First-principles data

TiVGe₂ in Pmm2, #25 by PBE -> speed of sound (shear waves, polycrystal) 3.005 km/s, Debye temperature from elastic constants 402.0 K
wurtzite gallium monophosphide in P6₃mc, #186 by LDA -> speed of sound (shear waves, polycrystal) 3.540 km/s, Debye temperature from elastic constants 431.2 K [measured: GaP (F-43m): transverse speed of sound = 3.75 km/s, Debye temperature = 446 K (300 K)]
In2GaP2As in Imm2 by r²SCAN -> speed of sound (shear waves, polycrystal) 2.796 km/s, Debye temperature from elastic constants 318.2 K
ordered AlP₀.₇₅As₀.₂₅ in I-42m, #121 by rSCAN -> speed of sound (shear waves, polycrystal) 4.299 km/s, Debye temperature from elastic constants 515.1 K
Mg₅ZnSe₆ in Cmmm, #65 by PBE -> speed of sound (shear waves, polycrystal) 3.035 km/s, Debye temperature from elastic constants 365.0 K
VTiN2 in P-3m1 by LDA -> speed of sound (shear waves, polycrystal) 5.851 km/s, Debye temperature from elastic constants 932.9 K
SiGe in Pmma by PBE -> speed of sound (shear waves, polycrystal) 3.795 km/s, Debye temperature from elastic constants 444.6 K
lonsdaleite elemental silicon by modified Tersoff (force field) -> speed of sound (shear waves, polycrystal) 5.443 km/s, Debye temperature from elastic constants 660.1 K [measured: Si (Fd-3m): transverse speed of sound = 5.39 km/s (single crystal), Debye temperature = 630 K (approximate value)]